crystal, symmetry, method, result
TbAuGe, P63mc, r²SCAN, imaginary part of the dielectric constant due to interband transitions at 3 eV 12; imaginary part of the dielectric constant due to interband transitions at 5 eV 9.0
Cu1 Ga1 La1 Ni1 Sn1, P4/nmm, r²SCAN, imaginary part of the dielectric constant due to interband transitions at 3 eV 9.4; imaginary part of the dielectric constant due to interband transitions at 5 eV 7.5
Ga4 Ir1 Sr1, Cmcm, r²SCAN, imaginary part of the dielectric constant due to interband transitions at 0.5 eV 87; imaginary part of the dielectric constant due to interband transitions at 0.75 eV 69; imaginary part of the dielectric constant due to interband transitions at 1 eV 46; imaginary part of the dielectric constant due to interband transitions at 1.25 eV 33; imaginary part of the dielectric constant due to interband transitions at 1.5 eV 27; imaginary part of the dielectric constant due to interband transitions at 2 eV 19
Au3 In1 Pd4, I4/mmm, r²SCAN, imaginary part of the dielectric constant due to interband transitions at 3 eV 9.5; imaginary part of the dielectric constant due to interband transitions at 5 eV 5.1
Au3 Bi1 Ca2, P6/mmm, r²SCAN, imaginary part of the dielectric constant due to interband transitions at 0.5 eV 25; imaginary part of the dielectric constant due to interband transitions at 0.75 eV 24; imaginary part of the dielectric constant due to interband transitions at 1 eV 19; imaginary part of the dielectric constant due to interband transitions at 1.25 eV 16; imaginary part of the dielectric constant due to interband transitions at 1.5 eV 15; imaginary part of the dielectric constant due to interband transitions at 2 eV 11
Al1 Fe2 Si1, Pm3̄m, r²SCAN, imaginary part of the dielectric constant due to interband transitions at 0.5 eV 12; imaginary part of the dielectric constant due to interband transitions at 0.75 eV 5.9; imaginary part of the dielectric constant due to interband transitions at 1 eV 4.6; imaginary part of the dielectric constant due to interband transitions at 1.25 eV 6.1; imaginary part of the dielectric constant due to interband transitions at 1.5 eV 9.1; imaginary part of the dielectric constant due to interband transitions at 2 eV 17
B1 La2 Pd1 Pt6, R3̄m, r²SCAN, imaginary part of the dielectric constant due to interband transitions at 3 eV 12; imaginary part of the dielectric constant due to interband transitions at 5 eV 7.7
Ga2 Ni3 Tm1, P6/mmm, r²SCAN, imaginary part of the dielectric constant due to interband transitions at 0.5 eV 80; imaginary part of the dielectric constant due to interband transitions at 0.75 eV 53; imaginary part of the dielectric constant due to interband transitions at 1 eV 31; imaginary part of the dielectric constant due to interband transitions at 1.25 eV 23; imaginary part of the dielectric constant due to interband transitions at 1.5 eV 24; imaginary part of the dielectric constant due to interband transitions at 2 eV 20
Co2 Ga3 Sc1, P6/mmm, r²SCAN, imaginary part of the dielectric constant due to interband transitions at 0.5 eV 65; imaginary part of the dielectric constant due to interband transitions at 0.75 eV 36; imaginary part of the dielectric constant due to interband transitions at 1 eV 34; imaginary part of the dielectric constant due to interband transitions at 1.25 eV 34; imaginary part of the dielectric constant due to interband transitions at 1.5 eV 23; imaginary part of the dielectric constant due to interband transitions at 2 eV 17
W2Mo9, C2/m, r²SCAN, imaginary part of the dielectric constant due to interband transitions at 0.5 eV 19; imaginary part of the dielectric constant due to interband transitions at 0.75 eV 20; imaginary part of the dielectric constant due to interband transitions at 1 eV 21; imaginary part of the dielectric constant due to interband transitions at 1.25 eV 18; imaginary part of the dielectric constant due to interband transitions at 1.5 eV 21; imaginary part of the dielectric constant due to interband transitions at 2 eV 30
Ca2Ag7Al12, P-6, r²SCAN, imaginary part of the dielectric constant due to interband transitions at 3 eV 14; imaginary part of the dielectric constant due to interband transitions at 5 eV 3.2
Fe3 Ni1, P4/mmm, r²SCAN, imaginary part of the dielectric constant due to interband transitions at 0.5 eV 38; imaginary part of the dielectric constant due to interband transitions at 0.75 eV 38; imaginary part of the dielectric constant due to interband transitions at 1 eV 39; imaginary part of the dielectric constant due to interband transitions at 1.25 eV 24; imaginary part of the dielectric constant due to interband transitions at 1.5 eV 22; imaginary part of the dielectric constant due to interband transitions at 2 eV 16
Ca2CuGa7, P4mm, r²SCAN, imaginary part of the dielectric constant due to interband transitions at 0.5 eV 29; imaginary part of the dielectric constant due to interband transitions at 0.75 eV 31; imaginary part of the dielectric constant due to interband transitions at 1 eV 20; imaginary part of the dielectric constant due to interband transitions at 1.25 eV 16; imaginary part of the dielectric constant due to interband transitions at 1.5 eV 24; imaginary part of the dielectric constant due to interband transitions at 2 eV 32
Al4 Sr1 Zn2, Cmmm, r²SCAN, imaginary part of the dielectric constant due to interband transitions at 0.5 eV 51; imaginary part of the dielectric constant due to interband transitions at 0.75 eV 39; imaginary part of the dielectric constant due to interband transitions at 1 eV 37; imaginary part of the dielectric constant due to interband transitions at 1.25 eV 44; imaginary part of the dielectric constant due to interband transitions at 1.5 eV 45; imaginary part of the dielectric constant due to interband transitions at 2 eV 28
Au2 Ba1 Si1 Sn1, P4/nmm, r²SCAN, imaginary part of the dielectric constant due to interband transitions at 3 eV 12; imaginary part of the dielectric constant due to interband transitions at 5 eV 7.4
ErAgSn, P63mc, r²SCAN, imaginary part of the dielectric constant due to interband transitions at 0.5 eV 4.3; imaginary part of the dielectric constant due to interband transitions at 0.75 eV 3.8; imaginary part of the dielectric constant due to interband transitions at 1 eV 20; imaginary part of the dielectric constant due to interband transitions at 1.25 eV 15; imaginary part of the dielectric constant due to interband transitions at 1.5 eV 13; imaginary part of the dielectric constant due to interband transitions at 2 eV 33
As1 La1 O1 Pd1, P4/nmm, r²SCAN, imaginary part of the dielectric constant due to interband transitions at 0.5 eV 13; imaginary part of the dielectric constant due to interband transitions at 0.75 eV 5.8; imaginary part of the dielectric constant due to interband transitions at 1 eV 2.9; imaginary part of the dielectric constant due to interband transitions at 1.25 eV 1.8; imaginary part of the dielectric constant due to interband transitions at 1.5 eV 1.0; imaginary part of the dielectric constant due to interband transitions at 2 eV 0.69
Hf6Zn5In, Immm, r²SCAN, imaginary part of the dielectric constant due to interband transitions at 3 eV 14; imaginary part of the dielectric constant due to interband transitions at 5 eV 7.2
Al2 Ba3 Cu4, C2/m, r²SCAN, imaginary part of the dielectric constant due to interband transitions at 3 eV 5.4; imaginary part of the dielectric constant due to interband transitions at 5 eV 4.0
Cr1 Ge1 Mn1 Ru1, F4̄3m, r²SCAN, imaginary part of the dielectric constant due to interband transitions at 3 eV 20; imaginary part of the dielectric constant due to interband transitions at 5 eV 11
Au1 Pt2 Sr2, C2/c, r²SCAN, imaginary part of the dielectric constant due to interband transitions at 0.5 eV 28; imaginary part of the dielectric constant due to interband transitions at 0.75 eV 30; imaginary part of the dielectric constant due to interband transitions at 1 eV 26; imaginary part of the dielectric constant due to interband transitions at 1.25 eV 16; imaginary part of the dielectric constant due to interband transitions at 1.5 eV 15; imaginary part of the dielectric constant due to interband transitions at 2 eV 14
Al1 Bi1 C2 Ti4, P6̄m2, r²SCAN, imaginary part of the dielectric constant due to interband transitions at 3 eV 14; imaginary part of the dielectric constant due to interband transitions at 5 eV 11
In3 Pt2, P3̄m1, r²SCAN, imaginary part of the dielectric constant due to interband transitions at 3 eV 16; imaginary part of the dielectric constant due to interband transitions at 5 eV 6.7
Ga4 Zn3, R3̄, r²SCAN, imaginary part of the dielectric constant due to interband transitions at 0.5 eV 342; imaginary part of the dielectric constant due to interband transitions at 0.75 eV 166; imaginary part of the dielectric constant due to interband transitions at 1 eV 86; imaginary part of the dielectric constant due to interband transitions at 1.25 eV 48; imaginary part of the dielectric constant due to interband transitions at 1.5 eV 29; imaginary part of the dielectric constant due to interband transitions at 2 eV 13